* GaN channel with an a-Sr₀.₈Zr₀.₂O₁.₂ dielectric: DFT-r2SCAN (remark: a learned potential made the glass) ρ (insulator) 4.489 g/cc, high-frequency dielectric constant of the insulator 3.406
* amorphous Ti0.8Si0.2O1.71N0.19 on 4H-SiC: DFT-r2SCAN (remark: a learned potential made the glass) ρ (insulator) 2.938 g/cc, high-frequency dielectric constant of the insulator 4.017
* GaN channel with an a-Al₀.₉Si₀.₁O₀.₉₄N₀.₄ dielectric: DFT-r2SCAN (remark: a learned potential made the glass) ρ (insulator) 2.980 g/cc, high-frequency dielectric constant of the insulator 3.144
* amorphous NbTaO5 on GaN: DFT-r2SCAN (remark: a learned potential made the glass) ρ (insulator) 5.191 g/cc, high-frequency dielectric constant of the insulator 3.956
* 4H-SiC channel with an a-AlO₁.₀₉N₀.₂₇ dielectric: DFT-r2SCAN (remark: a learned potential made the glass) ρ (insulator) 2.942 g/cc, high-frequency dielectric constant of the insulator 2.980